Simulation summary

| crystal | symmetry | case | functional | remark | result |
|---|---|---|---|---|---|
| Zr3CN | - | (0001)-oriented slab, about 10 Å thick, with B for the outermost C | GGA-PBEsol | - | electron work function 5.02 eV |
| TiSn2S6 | P-3m1 | Ta incorporated on the Ti sublattice (TaTi), 1 in 4 | PBE+D3(BJ) | doubtful | total spin magnetic moment of the cell 0.334 Bohr magnetons; largest local magnetic moment (spin contribution) 0.075 Bohr magnetons |
| ScSbSe2Te | R3m | ultrathin sheet, 1 layer | LDA | doubtful | CBM depth below vacuum 4.15 eV |
| ordered PbTe0.5Se0.5 | Pmc2_1 | (110) surface, 16.1 Å film | r²SCAN | doubtful: it includes the strain energy of another functional's geometry | surface energy σ 0.12 J m⁻² |
| NaTiNBr | R3m | - | LAK | doubtful: it includes the strain energy of another functional's geometry | E_form -1.20 eV per atom |
| CaPd2As2 | - | (100)-oriented slab, about 9 Å thick (on the ordered crystal's own axes), with Si for the outermost As | GGA-PBE | - | electron work function 4.09 eV |
| ordered Ga0.5Al1.5O3 | P1 | Si incorporated on the Al sublattice (SiAl) (site 2 of 3), 1 in 9 | r²SCAN | - | energy of substitution 4.27 eV |
| K | Im-3m | - | LDA | - | DOS near EF (about ±0.2 eV) 0.663 states/eV per atom; Fermi-surface average of vF 8.673 10⁵ m/s |
| ordered NbAs0.5P0.5 | Imm2 | (010) surface, 3.4 Å film | optB88-vdW | doubtful: it includes the strain energy of another functional's geometry | surface energy σ 1.94 J m⁻² |
| ordered Cd0.5Zn0.5S0.75Te0.25 | P3m1 | (11-20) surface, 8.1 Å film | PBEsol+D3 | - | CBM depth below vacuum 3.91 eV |
| LiSrIn3P4 | P-43m | - | PET-OMat-S (machine-learned potential) | - | cell volume per atom 27.0 Å3/atom |
| VTa2NbO8 | Cmm2 | - | WC | - | DOS near EF (about ±0.4 eV) 0.413 states/eV per atom; spin polarization P close to the Fermi level 29.58 %; largest local magnetic moment (spin contribution) 2.018 Bohr magnetons |
| BaCa2As2 | Cmc2_1 | - | GLLB-SC | - | conduction-band effective mass 0.42 m_e |
| ordered Ge0.5Si0.5O2 | C2 | neutral vacancy on the Si sublattice (VSi), 36-atom cell, from the pure elements | SevenNet-l3i5 (machine-learned potential) | - | energy of formation 14.34 eV |
| 21R-SiC | R3m | B incorporated on the C sublattice (BC) (site 1 of 7), 14.3% B | AM05 | doubtful | total spin magnetic moment of the cell 0.083 Bohr magnetons; largest local magnetic moment (spin contribution) 0.030 Bohr magnetons |
| orthorhombic ZnSb | Pbca | (010) surface, 7.7 Å film | GGA-PBEsol | - | CBM depth below vacuum 3.98 eV |